DFT results

| Formula | System | Functional | Remark | Emission FWHM at 0 K for electron capture in charge state +2 [eV] |
|---|---|---|---|---|
| zinc blende gallium(III) arsenide | S_{As}–Hᵢ center, μ_tot(q = +2) = 0 μB, μ_tot(q = +1) = 1 μB, q = +2 in a metastable atomic configuration | DD-r²SCAN | one charge is never the lowest (negative U); the pair isn't bound at some charges; such values missed their lab check | 0.17 |